Calculated properties

monoclinic hafnium oxide, (C_O + Liᵢ) complex, charge -1, on the O site with 4 Hf at 2.14 to 2.25 Å, atom: Li with 4 O at 1.84 to 2.13 Å, 1 C at 2.13 Å and 3 Hf at 2.40 to 2.83 Å, part of the defect by DFT (r2SCAN) -> ground-state Bader charge of Li 0.81 e
amorphous As2Se3, reaction As-Se + H2 → As-H + H-Se of one molecule with one As-Se bond, at one 2.46 Å bond picked as typical, with the attacked As bonded to 3 Se, and the leaving Se to 1 Se and 1 As at an angle of 108° to the bond, at the transition state by r²SCAN+rVV10 (remark: a learned potential made the glass; other bonds change too) -> imaginary vibrational frequency with the remaining glass atoms frozen 575 cm⁻¹, separation between the As under attack and the departing Se 3.24 Å, As–H distance (attacked atom to the molecule's attacking atom) 1.98 Å, distance between the attacking H of the molecule and the transferred H 0.84 Å, separation between the departing selenium and the hydrogen being transferred 1.96 Å